Calculated properties

harmonic transition-state theory on rev-vdW-DF2 predicts that the reaction N2H4* → NH2NH* + H* on Ir(211) precovered with 1.6 acac per nm² (1.82 nm² cell, acac: acetylacetonate) (remark: this method missed its lab check on clean surfaces' barriers; the layer rearranges into a higher form than its reference, and a lower one may exist; the layer has a lower arrangement that the search missed; the layer rearranges into a lower form than its reference; the search may have missed a lower arrangement of the layer) has a log₁₀ of the forward rate constant k_f (s⁻¹) at 200 °C of 7.0, a log₁₀ of the forward rate constant k_f (s⁻¹) at 300 °C of 8.1, a log₁₀ of the forward rate constant k_f (s⁻¹) at 400 °C of 8.9 and a log10 of the backward rate constant in site⁻¹ s⁻¹ at 300 °C and unit coverages of 3.9. r2SCAN+rVV10 gives layered hexagonal (held flat) GaN with Mg on 8.33% of the cation sites and Hf on 8.33% of the cation sites (clamped to the wurtzite phase's (0001) plane at +2% biaxial strain, one quasi-random Ga40Mg4Hf4N48 cell) (remark: not checked against measurements) a total energy relative to the wurtzite-structure film of 342.4 meV per formula unit. r2SCAN gives an O atom (bonded to 2 In and 1 Ga; 3.94 Å from the defect) at an O vacancy (charge +2; the missing O was bonded to 4 In; nearest metals In at 2.2 Å, In at 2.4 Å, In at 2.5 Å, In at 2.7 Å and In at 3.6 Å) in amorphous In-Ga-Zn oxide (In:Ga:Zn = 4:1:1) (remark: such values missed their lab check; a learned potential made the glass) a ¹⁷O NMR quadrupolar coupling parameter C_Q of 5.77 MHz and an asymmetry parameter of the nuclear quadrupole interaction of 0.46. r2SCAN+rVV10//rev-vdW-DF2 gives the reaction Al(CH3CH(CH2)CH3)(acac)* → Al(acac)* + CH3CH(CH2)CH3* on Al/Ru-terminated RuAl(110) (acac: acetylacetonate) (remark: this method puts whole depositions too far uphill; the slab's lower magnetic state isn't used) a reaction energy relative to isolated adsorbed species, without coadsorbate interactions of 0.25 eV. r2SCAN molecular dynamics predicts that the recoil ejection of MoO4 from the surface of monolayer of MoS2, then modified (S replaced by 2 O: 11.5 per nm²) (kick along the outward normal to the group MoO4 as a whole with ligands that it shared with its neighbours, which has 2 Mo-O and 3 O-Mo bonds to the surface and whose Mo lies 1.85 Å below the highest atom, 1.40 nm² cell at 0 K, one trajectory after a recoil of 24.06 eV, the departing fragment being the kicked atoms with any ligands that hung on them, less any that have broken away) has a magnetization inside the outgoing fragment's atomic spheres at 190.41 fs of 0.23 μ_B and a magnetization inside the outgoing fragment's atomic spheres at 215.84 fs of 0.44 μ_B. r2SCAN gives an O atom (bonded to 3 In and 1 Ga; 3.00 Å from the defect) at an O vacancy holding two H (charge 0; as two H on metals; the missing O was bonded to 2 In and 2 Zn; nearest metals In at 2.1 Å, Zn at 2.3 Å, In at 2.4 Å, Zn at 2.6 Å and Zn at 3.7 Å) in amorphous In-Ga-Zn oxide (In:Ga:Zn = 5:1:3) (remark: such values missed their lab check; a learned potential made the glass; the sign means little, as η is near 1) a ¹⁷O NMR quadrupolar coupling parameter C_Q of -2.15 MHz and an asymmetry parameter of the nuclear quadrupole interaction of 0.93. r2SCAN predicts that an O atom (bonded to 2 In and 1 Ga; 2.87 Å from the defect) at interstitial H (charge -1; as H on metal; nearest metals Ga at 1.6 Å, In at 2.4 Å, In at 3.1 Å, In at 3.3 Å and Ga at 3.6 Å) in a-In-Ga-O (cation ratio In:Ga = 3:1) (remark: such values missed their lab check; a learned potential made the glass; usually not the lowest form at this charge; includes a lasting rearrangement of the glass) has a ¹⁷O NMR quadrupolar coupling parameter C_Q of 3.48 MHz and an asymmetry parameter of the nuclear quadrupole interaction of 0.62. binary-encounter-Bethe (BEB) theory on Hartree-Fock orbitals with an ωB97M-V threshold gives gaseous S(NMe2)2 (name: bis(dimethylamido)sulfur) (remark: not checked against measurements) a ⟨σ_ion v⟩ for Maxwellian electrons at kT_e = 2 eV of 6.4e-16 m³/s, a ⟨σ_ion v⟩ for Maxwellian electrons at kT_e = 3 eV of 4.3e-15 m³/s, a ⟨σ_ion v⟩ for Maxwellian electrons at kT_e = 5 eV of 2.5e-14 m³/s and a ⟨σ_ion v⟩ for Maxwellian electrons at kT_e = 10 eV of 1.3e-13 m³/s. HSE06 ΔSCF predicts that a Si atom (bonded to 4 Si at 2.35 to 2.54 Å; 4.2 Å from the defect's centre; 6.6 Å into the Si from the other interface) at interstitial H (charge -1; 8.9 Å into the Si from the interface) in a stack of SiO2 on Si(001) (remark: atoms' shifts narrowly missed their lab check; one small model of the interface; the frozen core made Si's shifts 12% too large in test molecules) has a Si 2p core-level shift relative to the same atom in the defect-free structure of -0.78 eV. HSE06 predicts that the point defect Agᵢ in B-diniobium pentoxide (remark: a lower state may be missing; less sure for a partly filled d or f shell; a charge may not be stable; the host's gap is unsure; this method missed its lab check) has an E(+4/+3) - E_VBM of 0.63 eV, an E_CBM - E(+4/+3) of 3.45 eV, an E(+3/+2) - E_VBM of 1.10 eV, an E_CBM - E(+3/+2) of 2.98 eV, an E(+2/+1) - E_VBM of 1.23 eV and an E_CBM - E(+2/+1) of 2.85 eV. PBEsol predicts that polar orthorhombic (Pca21) ZrO2 with Sn on 6.25% of the cation sites (clamped to the polar phase's (001) plane at 0% biaxial strain, in its own lowest orientation, one quasi-random Zr30Sn2O64 cell) (remark: not checked against measurements) has a shortest lattice parameter of the pseudocubic cell of 5.048 angstrom, an intermediate pseudocubic lattice parameter of 5.074 angstrom and a largest of the three pseudocubic cell lengths of 5.263 angstrom. r2SCAN+rVV10 on r2SCAN geometries predicts that one impact of a neutral 25 eV Ar atom on β-Si3N4(0001) with 6.0 NH2 and 6.0 NH per nm², after 4.0 exchanges per nm² of NH2 for Cl (incident along the normal, on a line that passes 1.45 Å from Cl 0.3 Å above the top and 1.65 Å from H 0.8 Å below the top, slab at 0 K, at the moment of the greatest force on the projectile) (remark: not checked against measurements; one trajectory, not a mean) has a system potential energy measured from that of the unperturbed target and the free projectile of 9.08 eV. B3LYP-D4/C-PCM gives the first intermediate in the aqueous cleavage of the Si-N bond of Si(NHSiH3)(NH2)2-NH2 (a cluster model of silicon nitride) by HF with HCl (3 further explicit waters, etchant at 1 mol/L, its parts already together, associative path; at this point: adduct) a Si–N distance to the leaving group of 1.940 angstrom, a Si–O bond distance (new bond) of 1.887 angstrom and an angle between the newly formed bond and the leaving-group bond of 173 °. rev-vdW-DF2 gives bond scission in WOF₄* giving WOF₃* + F* on Si-terminated tetragonal WSi₂(112) after adsorption of an additional 14.5 Si atoms nm⁻² (surface cell area 1.24 nm²) (remark: the search may have missed a lower arrangement of the layer) a tungsten-fluorine distance in the activated complex (bond being broken) of 2.04 angstrom, a modulus of the imaginary harmonic frequency of the transition structure on a rigid slab of 91 1/cm, a net atomic Bader charges summed over the adsorbate in the transition state of -0.49 e and a zero-point energy contribution to the forward activation barrier of -0.02 eV. HSE06 ΔSCF on r2SCAN+rVV10 geometries gives a Cl atom (bonded to Cl) of intact adsorbed Cl2 on monoclinic HfO₂(001) after fluorination, with 7.6 F atoms/nm² in bridge sites (θ = 0.95 nm⁻²) (remark: not checked against measurements; one of several forms of this termination; the surface is metastable, as it has a lower form; less sure, as electrons probably drifted into a level that the hole pulls down) a BE(Cl 2p3/2) − BE(Cl 2p3/2, Cl bonded to Cl in Cl₂ gas) of -1.82 eV. r2SCAN on r2SCAN+rVV10 geometries gives a surface O atom (bonded to Si, and to Mn of the adsorbate; 0.4 Å below the adsorbate-free surface's top heavy atom) beside the adsorbed product of the step O-Mn(EtCp)* + H2O → O-Mn(OH)* + EtCpH (earlier: Mn(EtCp)2 binds at O-H and loses EtCp as EtCpH) on (101) surface of α-cristobalite SiO₂ with a single-silanol density of 4.9 nm⁻² (θ = 0.61 nm⁻²) (remark: the product may have lower forms) an O Bader charge (ground state) of -1.51 e and a final-state partial charge on O from Bader analysis, including the charge of the core hole of -0.85 e. PBEsol on HSE06 geometries gives V_Al-Y_Al in wurtzite aluminium nitride (charge 0, spin 3/2, about Cs symmetry, nucleus: Al with 4 N at 1.87 to 1.89 Å, 1.89 Å from the atom with the most spin, mean of 2 alike) a quadrupole coupling constant C_Q(²⁷Al) of 3.44 MHz and a site spin magnetisation (Voronoi-cell integration) of 0.005 electrons. ωB97X-D3(BJ) predicts that the gas-phase oxidative addition Ir(EtCp) + GeH4 → IrH(EtCp)(GeH3) has an entropy change of the reaction at 298 K and 1 bar of -162.6 J/(mol K) and a reaction zero-point energy change ΔE_ZPE of 8.7 kJ/mol. HSE06 gives Be on Ga's site next to Li on Ga's site in β-Ga2O3 (C2/m) (charge -2, spin 1/2, on the Ga site with 4 O at a mean 1.84 Å and the Ga site with 6 O at a mean 2.00 Å, about C1 symmetry, nucleus: Be with 4 O at 1.63 to 1.74 Å, part of the defect, 1.69 Å from the atom with the most spin) a principal hyperfine value of Be-9, smallest in magnitude of 1.11 MHz, an intermediate-magnitude principal ⁹Be hyperfine value of 5.14 MHz and a ⁹Be hyperfine eigenvalue with the largest magnitude of 5.71 MHz. PBEsol gives Pca2₁ Hf₀.₅Zr₀.₅O₂ with La on 6.25% and Ta on 6.25% of the cation sites ((001) film with ε_xx = ε_yy = -2% in the film plane, one Hf₁₄Zr₁₄La₂Ta₂O₆₄ SQS supercell, homogeneous reversal via space group Pbcm, O atoms traversing the cation planes) (remark: the same calculation in r2SCAN+rVV10 missed its lab check; real films switch at far lower fields) an ideal coercive field from the steepest point of the switching energy profile, forward of 16.4 MV/cm and an ideal coercive field from the steepest point of the switching energy profile, backward of 15.2 MV/cm. RPBE//rev-vdW-DF2 gives the decomposition of surface-bound HCOOH to surface-bound HCOO and H on Mo(321) with 6.3 coadsorbed Br atoms per nm² (surface cell area 1.11 nm²) an E_TS − E(separately adsorbed products) of 1.27 eV and a ΔE_a,app (covered − clean), with gas-phase reference states of 0.45 eV. DD-PBE0 on HSE06 geometries predicts that P_Si-N_O in zirconium(IV) silicate (I4₁/amd) (charge +1, spin 1/2, about Cs symmetry, nucleus: Zr with 7 O at 2.09 to 2.30 Å and 1 N at 2.26 Å, 2.26 Å from the atom with the most spin) has a ⁹¹Zr quadrupole coupling constant C_Q of -18.1 MHz and a site spin magnetisation (Voronoi-cell integration) of -0.006 electrons. ωB97M-V/SMD//B3LYP-D4 predicts that the first intermediate in the aqueous cleavage of the Sn-O bond of Sn(OH)3-OSn(OH)3 (a cluster model of SnO2) by HF (6 further explicit waters, etchant at 1 mol/L, a path on which the metal first binds the new group; at this point: with the bond whole and a new group other than water on the metal) has a Wiberg bond index (WBI) for the Sn-O bond to the departing group of 0.40, an IAO atomic charge at the Sn centre of 1.99 e, a net atomic charge of the leaving O from IAO population analysis of -0.87 e and a Sn-F Wiberg bond order (new bond) of 0.46. HSE06 predicts that O on As's site next to a vacancy of As in zinc-blende GaAs (F-43m) (net spin 0 μB at charge 0 and 1 μB at charge -1) (remark: one charge is never the lowest (negative U); the same atoms are lower as another defect; such values missed their lab check) has an emission FWHM at 0 K for hole capture in charge state -1 of 0.16 eV.